| Compound | Space group | Functional | Result |
|---|---|---|---|
| LaY3O6 | Ia-3 | r2SCAN | r2SCAN-calculated ε_inf 3.83 |
| phosphorus oxynitride | I4_1/a | a learned potential, quasi-harmonic to first order, on a structure that the potential relaxed and DFT didn't | orientationally averaged coefficient of linear thermal expansion α at room temperature from a machine-learned interatomic potential 8.2 ×10⁻⁶ K⁻¹; MLIP-predicted mode-averaged Gruneisen parameter at room temperature 0.24; thermal pressure coefficient αK_T at room temperature (MLIP) 0.35 MPa/K; axial thermal expansivity along a at room temperature using a machine-learned force field 2.0 ×10⁻⁶ K⁻¹; MLIP-predicted axial thermal expansion coefficient α_b at room temperature 2.0 ×10⁻⁶ K⁻¹; coefficient of linear thermal expansion parallel to c at room temperature (machine learning force field) 20.8 ×10⁻⁶ K⁻¹ |